DFT results

Formula	Symmetry	Case	Functional	Remark	Substitution energy [eV]
LiZr3	I4/mmm	hafnium incorporated on the lithium sublattice, 1/8 substitution	SevenNet-l3i5 (machine-learned potential)	-	-0.5
Mg6IrZn	I4/mmm	Sn substituting for Zn, 1 in 9	optB86b-vdW	doubtful: it includes the strain energy of another functional's geometry	0.5
Zr4S5SeTe2	Pm	arsenic incorporated on the sulfur sublattice (site 5 of 5), 1/15 substitution	r2SCAN-L	doubtful: it includes the strain energy of another functional's geometry	2.2
YCu2O4	I4_1/a	zirconium incorporated on the yttrium sublattice, 1/4 substitution	r2SCAN	-	-0.6
LaRh2NiB	P2/m	Fe substituting for Ni, 1 in 6	SOGGA	doubtful: it includes the strain energy of another functional's geometry	0.9
Mg2Rh6C	Fm-3m	germanium incorporated on the carbon sublattice, 1/4 substitution	r2SCAN+SOC	-	1.6
selenium disulfide	P1	tellurium incorporated on the selenium sublattice (site 1 of 2), 1/12 substitution	rVV10	-	0.0
In6AsSb5	P4mm	cadmium incorporated on the indium sublattice (next to 2 In and 8 Sb), 1/12 substitution	PET-MAD-S 1.6 (machine-learned potential)	-	0.0
Ag2BiInS4	Pmn21	Si substituting for In, 1 in 4	BEEF-vdW	doubtful: it includes the strain energy of another functional's geometry	0.1
LuBiO3	Cc	antimony incorporated on the bismuth sublattice (3-fold site), 1/8 substitution	SG4	doubtful: it includes the strain energy of another functional's geometry	-0.2
Sc4SiS3	I4/mmm	Te substituting for S (site 1 of 2), 1 in 12	SCAN+rVV10	doubtful: it includes the strain energy of another functional's geometry	2.5
fergusonite lutetium tantalate	C2/c	rhenium incorporated on the lutetium sublattice, 1/4 substitution	r2SCAN+D3(BJ)	-	10.0
GeS2	P42/nmc	Br substituting for S, 1 in 16	optPBE-vdW	-	0.7
A15 Cr3Ge	-	platinum incorporated on the germanium sublattice, 1/8 substitution	PBEsol	-	0.6
La4Ag3Sn	I4/mmm	aluminum incorporated on the tin sublattice, 1/4 substitution	HSE06	-	1.0
MnAl	P4/mmm	Hf substituting for Mn, 1 in 16	r2SCAN	doubtful: it includes the strain energy of another functional's geometry	0.6